Calculated properties

compound  space group  system  theory  remark  result  experiment
moissanite-6H (SiC)  -  -2.4% equibiaxial strain in (11-20)  PBEsol  -  hole effective mass mh* harmonically averaged over directions 0.584 m0; energy relative to the unstrained structure 20.82 meV per atom; mean in-plane stress σ∥ (positive = tensile) -13.77 GPa  unstrained SiC (6H, P63mc): hole mass = 1 m_e (single overall value)
Ca2PI  R-3m  +2.4% uniaxial strain along [11-20]  WC  -  hole effective mass mh* harmonically averaged over directions 0.674 m0  -
ordered GeS₀.₅Se₀.₅  Pmn2₁  -  LDA  -  hole effective mass mh* harmonically averaged over directions 0.261 m0; Hill-averaged shear modulus GH 29.76 GPa; Hill Young's modulus EH 72.54 GPa; ν (Hill average) 0.219  -
CaZrO₂I₂  P4mm  at 0.5 GPa  LDA  doubtful  hole effective mass mh* harmonically averaged over directions 0.659 m0  -
W3MoO8  P-6m2  -  rVV10  doubtful: the gap is so narrow that the bands may be inverted  hole effective mass mh* harmonically averaged over directions 0.487 m0  -
In₃YAl₂N₆  Cm  -  SCAN  -  hole effective mass mh* harmonically averaged over directions 1.305 m0  -
K₄BePAs  R3m  -  PBE  doubtful  hole effective mass mh* harmonically averaged over directions 2.631 m0  -
ordered Ni₂Si₀.₅Ge₀.₅O₄  F-43m  -4.5% equibiaxial strain in (001)  PBE  doubtful  hole effective mass mh* harmonically averaged over directions 1.467 m0  -
ZnTlAlO4  R3m  -  r2SCAN  doubtful  hole effective mass mh* harmonically averaged over directions 1.808 m0  -
ordered Ba₀.₅Sr₀.₅HfO₃  Imm2  +1.12% shear deformation between [100] and [010]  MS2  doubtful  hole effective mass mh* harmonically averaged over directions 2.027 m0  -
Hf3ZrSe8  P-1  -  LDA  -  hole effective mass mh* harmonically averaged over directions 0.277 m0  -
ordered Ba₀.₅Sr₀.₅TiO₃  Pm  -1.6% equibiaxial strain in (100)  vdW-DF-cx  doubtful  hole effective mass mh* harmonically averaged over directions 1.171 m0  -
HfSnSi₂O₈  P3  -  r2SCAN  -  hole effective mass mh* harmonically averaged over directions 1.587 m0  -
In4Se3S  P-6m2  -  PBE+D3(BJ)  -  hole effective mass mh* harmonically averaged over directions 0.126 m0  -
Sc2InGaO6  Cm  -1.5% uniaxial strain along [010]  r2SCAN  -  hole effective mass mh* harmonically averaged over directions 2.401 m0  -
α-NaS  P-62m  uniaxially strained by -3% along [1-100], zero transverse strain  PBE  -  hole effective mass mh* harmonically averaged over directions 1.038 m0; energy relative to the unstrained structure 3.913 meV per atom; stress along the uniaxial loading direction (positive for tension) -1.603 GPa  -